compound & theory & remark & transition-state energy relative to the separately adsorbed reactants [eV] \\
\hline
Mo(CO)6* + O* → Mo(CO)5* + CO2* on Mo(111) & RPBE//rev-vdW-DF2 & a lower minimum lies just before the saddle & 1.26 \\